Simulation summary

According to LC-ωPBE-D3(BJ)/SMD//B3LYP-D4, the aqueous-phase reaction in which the HO2⁻ anion oxidizes the Si-H bond of a Si(SiH3)3-H cluster used to model silicon (2 further explicit waters, etchant at 1 mol/L, multistep oxidation) (remark: this method missed its lab check) has a Δ‡G at 25 °C (greatest increase from the reactants or any preceding local minimum) of 127.2 kJ/mol and a log10 of the reaction rate per bond in 1/s from the Eyring equation at 25 °C with 1 M etchant of -9.5.

According to LC-ωPBE-D3(BJ)/SMD//B3LYP-D4, H3PO4-mediated Si–O bond hydrolysis in SiH(GeH3)2–OH (SiGe cluster model) in water (3 further explicit waters, etchant at 1 mol/L, associative path) (remark: this method missed its lab check) has a Δ‡G at 25 °C (greatest increase from the reactants or any preceding local minimum) of 62.8 kJ/mol and a log10 of the reaction rate per bond in 1/s from the Eyring equation at 25 °C with 1 M etchant of 1.8.

According to PBE0-D3(BJ)/SMD//B3LYP-D4, the aqueous oxidation of the Si-Sb bond of Si(OH)3-SbH2 (a cluster model of antimony-doped silicon) by H2O2 (3 further explicit waters, etchant at 1 mol/L, an alternative to the lowest path found, multistep oxidation) (remark: this method missed its lab check; rough, as a constrained structure stands in for a saddle) has a Δ‡G at 25 °C (greatest increase from the reactants or any preceding local minimum) of 94.1 kJ/mol.

At the ωB97M-V/C-PCM//B3LYP-D4 level, the aqueous cleavage of the Si-H bond of Si(OSiH3)2(SiH3)-H (a cluster model of silicon's native oxide) by F⁻ with NH4⁺ (3 further explicit waters, etchant at 1 mol/L, its parts already together, associative path) (remark: this method missed its lab check) shows a Δ‡G at 25 °C (greatest increase from the reactants or any preceding local minimum) of 65.6 kJ/mol and a lg(k/s⁻¹) per bond from Eyring theory at 25 °C and c(preassociated etchant) = 1 mol/L of 1.3.

According to ωB97M-V/SMD//B3LYP-D4, aqueous-phase scission of the silicon–oxygen bond in Si(OSiH3)(OH)2-OSiH3 (a molecular model for SiO2) by H3PO4 (4 further explicit waters, etchant at 1 mol/L, associative path) (remark: this method missed its lab check) has a Δ‡G at 25 °C (greatest increase from the reactants or any preceding local minimum) of 67.8 kJ/mol, a log10 of the reaction rate per bond in 1/s from the Eyring equation at 25 °C with 1 M etchant of 0.9 and an Eyring log(k2/M⁻¹ s⁻¹) per bond at 25 °C and infinite dilution of 0.9.

According to DLPNO-CCSD(T)/CBS//B3LYP-D4 plus ωB97M-V/SMD solvation, Si–N bond cleavage in SiF3-NHCH3 (a cluster model of SiCN) by F⁻ in aqueous solution (3 further explicit waters, etchant at 1 mol/L, associative path) (remark: this method missed its lab check; ωB97M-V's Si-N barriers are far below those from measured etch rates) has a Δ‡G at 25 °C (greatest increase from the reactants or any preceding local minimum) of 46.3 kJ/mol and a log10 of the reaction rate per bond in 1/s from the Eyring equation at 25 °C with 1 M etchant of 4.7.

At the ωB97M-V/SMD//B3LYP-D4 level, cleavage of the Ga–O bond of Ga(OH)2(H2O)–OSi(OH)3, a molecular model of gallium silicate, by HF together with H3O⁺ in water (3 further explicit waters, etchant at 1 mol/L, its parts already together, a path on which the metal first binds the new group) (remark: this method missed its lab check; the metal has fewer neighbors than in many solids, so may react far more easily than its film; the metal may hold too few waters; ωB97M-V's barriers on metals are below measured ones; forms with a further bridge, which can be much lower, were left out) shows a Δ‡G at 25 °C (greatest increase from the reactants or any preceding local minimum) of 45.9 kJ/mol and a lg(k/s⁻¹) per bond from Eyring theory at 25 °C and c(preassociated etchant) = 1 mol/L of 4.8.

According to PBE0-D3(BJ)/SMD//B3LYP-D4, the aqueous oxidation of the Si-Si bond of Si(OH)3-Si(SiH3)(GeH3)2 (a cluster model of SiGe) by peracetic acid (3 further explicit waters, etchant at 1 mol/L, multistep oxidation) (remark: this method missed its lab check) has a Δ‡G at 25 °C (greatest increase from the reactants or any preceding local minimum) of 74.9 kJ/mol and a log10 of the reaction rate per bond in 1/s from the Eyring equation at 25 °C with 1 M etchant of -0.3.

According to LC-ωPBE-D3(BJ)/SMD//B3LYP-D4, aqueous-phase scission of the niobium–oxygen bond in NbO(OH)2-ONbO(OH)2 (a molecular model for Nb2O5) by H3PO4 (3 further explicit waters, etchant at 1 mol/L, a path on which the metal first binds the new group) (remark: this method missed its lab check; the metal has fewer neighbors than in many solids, so may react far more easily than its film; the metal may hold too few waters; ωB97M-V's barriers on metals are below measured ones; forms with a further bridge, which can be much lower, were left out) has a Δ‡G at 25 °C (greatest increase from the reactants or any preceding local minimum) of 36.2 kJ/mol and a log10 of the reaction rate per bond in 1/s from the Eyring equation at 25 °C with 1 M etchant of 6.4.

According to r2SCAN-D4/SMD//B3LYP-D4, the aqueous cleavage of the Si-Si bond of Si(NH2)3-SiH3 (a cluster model of silicon-rich nitride) by water (3 further explicit waters, in pure water, associative path) (remark: this method missed its lab check) has a Δ‡G at 25 °C (greatest increase from the reactants or any preceding local minimum) of 72.2 kJ/mol and a log10 of the per-bond transition state theory rate in s⁻¹ at 25 °C in pure H2O of 0.2.

At the ωB97M-V/C-PCM//B3LYP-D4 level, the aqueous cleavage of the Si-O bond of Si(CH2SiH3)(OH)2-OSiH3 (a cluster model of a low-k film or a silane's monolayer) by HF2⁻ (3 further explicit waters, etchant at 1 mol/L, associative path) (remark: this method missed its lab check) shows a Δ‡G at 25 °C (greatest increase from the reactants or any preceding local minimum) of 56.9 kJ/mol and a log10 of the reaction rate per bond in 1/s from the Eyring equation at 25 °C with 1 M etchant of 2.8.

At the PBE0-D3(BJ)/SMD//B3LYP-D4 level, the aqueous cleavage of the Ge-O bond of Ge(OH)3-OSiH3 (a cluster model of SiGe's oxide) by H3PO4 (2 further explicit waters, etchant at 1 mol/L, associative path) (remark: this method missed its lab check) shows a Δ‡G at 25 °C (greatest increase from the reactants or any preceding local minimum) of 40.5 kJ/mol and a log10 of the reaction rate per bond in 1/s from the Eyring equation at 25 °C with 1 M etchant of 5.7.

At the LC-ωPBE-D3(BJ)/SMD//B3LYP-D4 level, the aqueous cleavage of the Si-Si bond of SiH(OSiH3)(SiH3)-SiH3 (a cluster model of silicon's native oxide) by water (helped by NH3) (3 further explicit waters, etchant at 1 mol/L, an alternative to the lowest path found, associative path) (remark: this method missed its lab check) shows a Δ‡G at 25 °C (greatest increase from the reactants or any preceding local minimum) of 71.6 kJ/mol.

At the r2SCAN-D4/SMD//B3LYP-D4 level, the aqueous reaction between HF and SiF3-CH2Si(OH)3 (a cluster analogue of SiC or SiCO) that breaks the Si–C linkage (3 further explicit waters, etchant at 1 mol/L, associative path) (remark: this method missed its lab check) shows a Δ‡G at 25 °C (greatest increase from the reactants or any preceding local minimum) of 118.0 kJ/mol and a log10 of the reaction rate per bond in 1/s from the Eyring equation at 25 °C with 1 M etchant of -7.9.

According to PBE0-D3(BJ)/SMD//B3LYP-D4, rupture of the silicon–carbon bond of the low-k organosilicate model compound Si(OH)3-CH3 by the F⁻ anion in an aqueous medium (no further explicit waters, etchant at 1 mol/L, associative path) (remark: this method missed its lab check; B3LYP-D4 and ωB97M-V disagree, so the saddle may be misplaced; with so few waters the barrier may be far off) has a Δ‡G at 25 °C (greatest increase from the reactants or any preceding local minimum) of 116.8 kJ/mol and a log10 of the reaction rate per bond in 1/s from the Eyring equation at 25 °C with 1 M etchant of -7.7.

At the PBE0-D3(BJ)/SMD//B3LYP-D4 level, H3O⁺-assisted cleavage of the Si–O bond by HF in water for the SiH(GeH3)2-OH cluster model of SiGe (3 further explicit waters, etchant at 1 mol/L, its parts already together, an alternative to the lowest path found, direct path with no adduct) (remark: this method missed its lab check) shows a Δ‡G at 25 °C (greatest increase from the reactants or any preceding local minimum) of 49.4 kJ/mol.

At the LC-ωPBE-D3(BJ)/SMD//B3LYP-D4 level, the H3PO4-aided Si-O hydrolysis step in aqueous etching of Hf silicate (cluster model Si(OH)3-OHf(OH)3) (3 further explicit waters, etchant at 1 mol/L, an alternative to the lowest path found, associative path) (remark: this method missed its lab check; the metal has fewer neighbors than in many solids, so may react far more easily than its film; the metal may hold too few waters; forms with a further bridge, which can be much lower, were left out) shows a Δ‡G at 25 °C (greatest increase from the reactants or any preceding local minimum) of 81.7 kJ/mol.

According to r2SCAN-D4/SMD//B3LYP-D4, the aqueous cleavage of the In-O bond of In(OH)2(H2O)-OZn(OH)(H2O)2 (a cluster model of an oxide of In, Ga, Zn or Sn, such as IGZO or ITO) by water (3 further explicit waters, in pure water, hydrolysis) (remark: this method missed its lab check; the metal has fewer neighbors than in many solids, so may react far more easily than its film; the metal may hold too few waters; ωB97M-V's barriers on metals are below measured ones; forms with a further bridge, which can be much lower, were left out) has a Δ‡G at 25 °C (greatest increase from the reactants or any preceding local minimum) of 28.6 kJ/mol and a log10 of the per-bond transition state theory rate in s⁻¹ at 25 °C in pure H2O of 7.8.

At the ωB97M-V/C-PCM//B3LYP-D4 level, aqueous-phase scission of the zinc–tellurium bond in Zn(OH)(H2O)2-TeH (a molecular model for ZnTe) by H3PO4 (3 further explicit waters, etchant at 1 mol/L, a path on which the metal first binds the new group) (remark: this method missed its lab check; the metal has fewer neighbors than in many solids, so may react far more easily than its film; the metal may hold too few waters; ωB97M-V's barriers on metals are below measured ones) shows a Δ‡G at 25 °C (greatest increase from the reactants or any preceding local minimum) of 51.2 kJ/mol and a log10 of the reaction rate per bond in 1/s from the Eyring equation at 25 °C with 1 M etchant of 3.8.

At the ωB97M-V/SMD//B3LYP-D4 level, the scission of the Si-N bond of Si(OH)3-NHSiH3 (a Si3N4 model cluster) by OH⁻ in aqueous solution (1 further explicit water, etchant at 1 mol/L, associative path) (remark: this method missed its lab check; with so few waters the barrier may be far off; ωB97M-V's Si-N barriers are far below those from measured etch rates) shows a Δ‡G at 25 °C (greatest increase from the reactants or any preceding local minimum) of 51.4 kJ/mol, a log10 of the reaction rate per bond in 1/s from the Eyring equation at 25 °C with 1 M etchant of 3.8 and an Eyring log(k2/M⁻¹ s⁻¹) per bond at 25 °C and infinite dilution of 8.1.

At the r2SCAN-D4/SMD//B3LYP-D4 level, the Si-Si bond oxidation of SiH(OSiH3)(SiH3)-SiH3 (cluster model of silicon's native oxide) by H2O2 with HCl in aqueous solution (3 further explicit waters, etchant at 1 mol/L, its parts already together, one-step oxidation) (remark: this method missed its lab check) shows a Δ‡G at 25 °C (greatest increase from the reactants or any preceding local minimum) of 80.8 kJ/mol and a lg(k/s⁻¹) per bond from Eyring theory at 25 °C and c(preassociated etchant) = 1 mol/L of -1.4.

According to ωB97M-V/C-PCM//B3LYP-D4, the aqueous-phase hydrolysis of the In-O linkage by H3O⁺ in the In(OH)F(H2O)-OIn(OH)2(H2O) cluster representing In2O3 (3 further explicit waters, etchant at 1 mol/L, hydrolysis) (remark: this method missed its lab check; the metal has fewer neighbors than in many solids, so may react far more easily than its film; the metal may hold too few waters; ωB97M-V's barriers on metals are below measured ones; forms with a further bridge, which can be much lower, were left out) has a Δ‡G at 25 °C (greatest increase from the reactants or any preceding local minimum) of 44.1 kJ/mol and a log10 of the reaction rate per bond in 1/s from the Eyring equation at 25 °C with 1 M etchant of 5.1.

According to LC-ωPBE-D3(BJ)/SMD//B3LYP-D4, the aqueous cleavage of the Si-H bond of Si(OH)3-H by F⁻ with NH4⁺ (3 further explicit waters, etchant at 1 mol/L, its parts already together, associative path) (remark: this method missed its lab check) has a Δ‡G at 25 °C (greatest increase from the reactants or any preceding local minimum) of 82.7 kJ/mol and a lg(k/s⁻¹) per bond from Eyring theory at 25 °C and c(preassociated etchant) = 1 mol/L of -1.7.

According to PBE0-D3(BJ)/SMD//B3LYP-D4, the aqueous cleavage of the Zn-O bond of Zn(OH)(H2O)2-OZn(OH)(H2O)2 (a cluster model of an oxide of In, Ga, Zn or Sn, such as IGZO or ITO) by water (helped by NH3) (3 further explicit waters, etchant at 1 mol/L, hydrolysis) (remark: this method missed its lab check; the metal has fewer neighbors than in many solids, so may react far more easily than its film; the metal may hold too few waters; ωB97M-V's barriers on metals are below measured ones; forms with a further bridge, which can be much lower, were left out) has a ΔG‡ at 25 °C (maximum rise in G from the reactants or any prior on- or off-path minimum) of 64.0 kJ/mol and a log10 of the reaction rate per bond in 1/s from the Eyring equation at 25 °C with 1 M etchant of 1.6.

At the r2SCAN-D4/SMD//B3LYP-D4 level, the wet-etch step in which F⁻ cleaves the Si-O bond of Si(C6H5)(OH)2-OSiH3, a cluster representing a low-κ film or a silane monolayer, in aqueous solution (3 further explicit waters, etchant at 1 mol/L, associative path) (remark: this method missed its lab check) shows a Δ‡G at 25 °C (greatest increase from the reactants or any preceding local minimum) of 51.0 kJ/mol and a log10 of the reaction rate per bond in 1/s from the Eyring equation at 25 °C with 1 M etchant of 3.9.

According to ωB97M-V/SMD//B3LYP-D4, the aqueous cleavage of the Ga-O bond of GaCl2(H2O)-OGa(OH)2(H2O) (a cluster model of Ga2O3) by HF2⁻ (3 further explicit waters, etchant at 1 mol/L, an alternative to the lowest path found, a path on which the metal first binds the new group) (remark: this method missed its lab check; the metal has fewer neighbors than in many solids, so may react far more easily than its film; the metal may hold too few waters; ωB97M-V's barriers on metals are below measured ones; forms with a further bridge, which can be much lower, were left out) has a Δ‡G at 25 °C (greatest increase from the reactants or any preceding local minimum) of 39.6 kJ/mol.

According to LC-ωPBE-D3(BJ)/SMD//B3LYP-D4, Ge–O bond cleavage in Ge(OH)3-OSiH3 (a cluster model of SiGe oxide) by HF in aqueous solution (4 further explicit waters, etchant at 1 mol/L, associative path) (remark: this method missed its lab check) has a Δ‡G at 25 °C (greatest increase from the reactants or any preceding local minimum) of 44.4 kJ/mol and a log10 of the reaction rate per bond in 1/s from the Eyring equation at 25 °C with 1 M etchant of 5.0.

At the r2SCAN-D4/SMD//B3LYP-D4 level, aqueous-phase scission of the scandium–nitrogen bond in ScF2(H2O)-NHSc(OH)2(H2O) (a molecular model for ScN) by H3PO4 (3 further explicit waters, etchant at 1 mol/L, a path on which the metal first binds the new group) (remark: this method missed its lab check; the metal has fewer neighbors than in many solids, so may react far more easily than its film; the metal may hold too few waters; ωB97M-V's barriers on metals are below measured ones; forms with a further bridge, which can be much lower, were left out) shows a ΔG‡ at 25 °C (maximum rise in G from the reactants or any prior on- or off-path minimum) of 53.2 kJ/mol and a log10 of the reaction rate per bond in 1/s from the Eyring equation at 25 °C with 1 M etchant of 3.5.

At the LC-ωPBE-D3(BJ)/SMD//B3LYP-D4 level, the aqueous-phase oxidation of SiH3-SnH3 (a model cluster for SiGeSn) with H2O2 at the Si-Sn bond (3 further explicit waters, etchant at 1 mol/L, an alternative to the lowest path found, one-step oxidation) (remark: this method missed its lab check) shows a Δ‡G at 25 °C (greatest increase from the reactants or any preceding local minimum) of 127.0 kJ/mol.

According to PBE0-D3(BJ)/SMD//B3LYP-D4, In–O bond rupture by aqueous H3PO4 attack on indium silicate modeled as the [In(OH)3–OSi(OH)3]⁻ cluster (3 further explicit waters, etchant at 1 mol/L, an alternative to the lowest path found, a path on which the metal first binds the new group) (remark: this method missed its lab check; a structure keeps a stray imaginary mode; the metal has fewer neighbors than in many solids, so may react far more easily than its film; the metal may hold too few waters; ωB97M-V's barriers on metals are below measured ones; forms with a further bridge, which can be much lower, were left out) has a Δ‡G at 25 °C (greatest increase from the reactants or any preceding local minimum) of 44.9 kJ/mol.

At the ωB97M-V/SMD//B3LYP-D4 level, the aqueous cleavage of the Ga-O bond of Ga(OH)2(H2O)-OZn(OH)(H2O)2 (a cluster model of an oxide of In, Ga, Zn or Sn, such as IGZO or ITO) by OH⁻ (3 further explicit waters, etchant at 1 mol/L, hydrolysis) (remark: this method missed its lab check; the metal has fewer neighbors than in many solids, so may react far more easily than its film; the metal may hold too few waters; ωB97M-V's barriers on metals are below measured ones; forms with a further bridge, which can be much lower, were left out) shows a Δ‡G at 25 °C (greatest increase from the reactants or any preceding local minimum) of 27.1 kJ/mol and a log10 of the reaction rate per bond in 1/s from the Eyring equation at 25 °C with 1 M etchant of 8.1.

At the PBE0-D3(BJ)/SMD//B3LYP-D4 level, Hf-O bond cleavage in the Hf(OH)3-OZr(OH)3 cluster model of doped or mixed HfO2 by HCl in aqueous solution (3 further explicit waters, etchant at 1 mol/L, its parts already together, a path on which the metal first binds the new group) (remark: this method missed its lab check; the metal has fewer neighbors than in many solids, so may react far more easily than its film; the metal may hold too few waters; ωB97M-V's barriers on metals are below measured ones; forms with a further bridge, which can be much lower, were left out) shows a Δ‡G at 25 °C (greatest increase from the reactants or any preceding local minimum) of 51.0 kJ/mol and a lg(k/s⁻¹) per bond from Eyring theory at 25 °C and c(preassociated etchant) = 1 mol/L of 3.9.